PBE+D4 gives orthorhombic AuAlF4 (Cmmm, orthorhombic) (fixed AgAlF4 cell) (remark: doubtful) a direction-averaged hole mass m_h (harmonic mean) of 1.601 m₀. DFT-PBEsol gives monoclinic ZrSiO4 (C2, monoclinic) (at a pressure of 4 GPa) (remark: doubtful) a direction-averaged hole mass m_h (harmonic mean) of 2.892 m₀. DFT-r2SCAN predicts that trigonal InB2AlN4 (P3m1, trigonal) has a direction-averaged hole mass m_h (harmonic mean) of 0.660 m₀. r2SCAN+D3(BJ) predicts that tetragonal MgSn2ZnO4 (P4/nmm, tetragonal) has a direction-averaged hole mass m_h (harmonic mean) of 0.677 m₀. r2SCAN+rVV10 gives trigonal ZrSnS3Se (P3m1, trigonal) a direction-averaged hole mass m_h (harmonic mean) of 0.338 m₀. DFT-PBE predicts that LiAlH4 (I41/a) (-1% uniaxial strain along [001]) has a direction-averaged hole mass m_h (harmonic mean) of 1.063 m₀. GFN1-xTB (tight binding) predicts that alpha-Si3N4 (P31c) (-3% biaxial strain in the (0001) plane, other dimensions held) (remark: doubtful) has a direction-averaged hole mass m_h (harmonic mean) of 2.605 m₀. DFT-PBEsol predicts that rhombohedral In2Ga3P5 (R3m, rhombohedral) has a direction-averaged hole mass m_h (harmonic mean) of 0.206 m₀. DFT-PBE predicts that β-tridymite SiO2 (remark: doubtful) has a direction-averaged hole mass m_h (harmonic mean) of 1.496 m₀. PBE+rVV10L predicts that LiAsO2 (P3m1) has a direction-averaged hole mass m_h (harmonic mean) of 0.447 m₀. PBE+D3(BJ) gives CsAgO (I4/mmm) a direction-averaged hole mass m_h (harmonic mean) of 2.362 m₀. DFT (LDA) predicts that trigonal YGa2N3 (P3m1, trigonal) has a direction-averaged hole mass m_h (harmonic mean) of 0.978 m₀.